Crystal; Space group; Case; Method; Remark; Reciprocal of the direction-averaged inverse hole effective mass [m_e]
GaAlP2; P-4m2; -; BLYP; -; 0.282
cubic BaF₂; #225; at 2.5 GPa; PBE; doubtful; 3.884